Compound & Symmetry & Case & Theory & Remark & Result \\
\hline
HfTeSe4 & #12 & - & r2SCAN+D3(BJ) & - & volume 26.7 Å³/atom \\
Ru4FeGa5 & P4/mmm & (110) surface, 8.4 Å film & PBEsol & - & mean distance to the nearest neighbour 2.521 Å; distance between the film's outermost nuclei 6.878 Å; shortest distance between two atoms 2.450 Å \\
Mg4Ag2InGaS8 & #38 & - & evGW0@r2SCAN & - & median energy of the optical transitions 8.051 eV \\
LuAgSn & P-62m & Au substituting for Ag, 16.7% Au & r2SCAN+SOC & - & density of states within about 0.4 eV of the Fermi level 0.159 states/eV per atom \\
Ta2CoAl3 & #194 & - & PBEsol & - & lowest optical phonon at the zone centre (negative if imaginary) 67.17 cm⁻¹ \\
beta-V2O5 & #11 & Pb_V center (4-fold site), on 1 of 8 sublattice sites & rVV10 & - & substitution energy 7.28 eV \\
HfCoPt2 & #123 & Au_Pt center, 12.5% Au doping & r²SCAN & - & density of states within about 0.4 eV of the Fermi level 0.384 states/eV per atom; spin polarisation near the Fermi level -65.88 %; net spin moment of the cell 2.663 μB; largest spin moment on one atom 1.009 μB \\
Pd4Zn2SnGe & #123 & Ni_Zn center (8-fold site), on 1 of 8 sublattice sites & r²SCAN & - & lattice constant a 4.349 Å; lattice constant c 6.385 Å; mean distance from the doped site to its 8 nearest neighbours 2.650 Å; change in volume per atom -1.133 % \\
CaCuBi & P31m & neutral Bi-on-Ca antisite, 27-atom cell & PBEsol & - & density of states within about 0.4 eV of the Fermi level 0.234 states/eV per atom \\
Cu3AlTe4 & #121 & v_Cu^0 center (site 1 of 2), 32-atom simulation cell & r2SCAN-L & - & density of states within about 0.4 eV of the Fermi level 0.633 states/eV per atom \\
Cr4Al & #87 & (110) surface, thickness t = 4.5 Å & PBEsol+SOC & doubtful & net magnetic moment 0.18 μB/atom \\
MgCd3Zn2Te6 & #8 & - & r²SCAN & - & calculated band gap 1.47 eV \\
Ti2CoGa3 & P63/mmc & - & r²SCAN & - & net magnetic moment 0.45 μB/atom \\
Fe2TlSnO6 & R3 & - & r2SCAN+rVV10 & - & density of states within about 0.4 eV of the Fermi level 0.358 states/eV per atom; spin polarisation near the Fermi level -25.02 %; largest spin moment on one atom 3.913 μB \\
RaIn2P2 & #194 & v_In^0 center, 30-atom supercell, elemental reference states & PBEsol & - & formation energy 3.22 eV \\
TaWN2 & P3m1 & (11-20) surface, 6.0 Å film & r²SCAN & - & mean distance to the nearest neighbour 1.966 Å; distance between the film's outermost nuclei 5.327 Å; shortest distance between two atoms 1.881 Å \\
LT-TiPtGe & - & Au_Ti center, on 1 of 8 sublattice sites & MACE-MPA-0 (machine-learned potential) & - & substitution energy 3.03 eV \\
BaMg2S3 & #71 & Se_S center (6-fold site), on 1 of 27 sublattice sites & HSE06 & - & lattice constant a 4.096 Å; lattice constant b 5.210 Å; lattice constant c 13.01 Å; mean distance from the doped site to its 2 nearest neighbours 2.563 Å; change in volume per atom 0.498 % \\
Al4Ti3C6 & #166 & O_C center (next to 3 Al and 3 Ti), 16.7% O doping & HISS & doubtful: the average over energy may be far from the value at the Fermi level itself, and can even change the other way & density of states within about 0.4 eV of the Fermi level 0.126 states/eV per atom \\
ZrSnTe4 & #74 & v_Te^0 center (next to 2 Sn and 1 Zr), 24-atom simulation cell & r2SCAN+SOC & - & density of states within about 0.4 eV of the Fermi level 0.360 states/eV per atom \\
LaRu2Sb2 & #129 & v_Ru^0 center (5-fold site), 30-atom simulation cell & HSE12s & - & density of states within about 0.4 eV of the Fermi level 0.454 states/eV per atom \\
In & I4/mmm & - & TM & - & density of states within about 0.4 eV of the Fermi level 0.427 states/eV per atom \\
Ru5Rh & #155 & (10-10) surface, thickness t = 8.1 Å & PBEsol & - & density of states within about 0.2 eV of the Fermi level 1.466 states/eV per atom \\
Pd3NiZn2 & #65 & (010) surface, thickness t = 12.7 Å & r²SCAN & - & net magnetic moment 0.15 μB/atom \\